r2SCAN with HSE06 band edges predicts that Zr at the La position in double perovskite La2MgGeO6 has an acceptor level (0/−) below E_c of 0.59 eV.
r2SCAN with HSE06 band edges predicts that a H interstitial defect in trigonal Ge1 O8 Si3 [P3221] has a donor level (+/0) above E_v of 4.01 eV and a donor level (+/0) below E_c of 2.96 eV.
r2SCAN predicts that tetragonal Cr1 Pt2 Ru1 [P4/mmm] has an EFG V_zz (Ru) of -1.46 ×10²¹ V/m².
r2SCAN + SOC gives trigonal Br7 Cr3 Se1 [P3m1] an anisotropy constant K of 0.0067 MJ/m³ and a magnetocrystalline anisotropy energy of 0.0039 meV per magnetic atom.
r2SCAN+rVV10 with HSE06 band edges gives Cmc21 Bi2SiO5(110) on P-4m2 Ga2AsP(112) [zincblende (110)] (remark: this method missed its lab check) a conduction-band offset (Bi2SiO5 minus Ga2AsP) of -0.70 eV.
r2SCAN + SOC gives tetragonal Ca1 Fe1 P1 Zn1 [P4/nmm] a Fe orbital moment for magnetization along [1 −1 0] of 0.055 Bohr magnetons and a local orbital moment on Fe for spin quantisation along the c axis of 0.047 Bohr magnetons.
r2SCAN + SOC gives FeIr2Ge4 [C2/m] an orbital magnetic moment of iridium with spins along the b axis of 0.019 Bohr magnetons, a μ_orb of Fe (spins ∥ [0.07 0 1]) of 0.090 Bohr magnetons and a μ_orb of Ir (spins ∥ [0.07 0 1]) of 0.021 Bohr magnetons.
HSE06 gives a Cu interstitial defect in moganite (SiO2) a transition level (+/−) below E_c of 1.71 eV.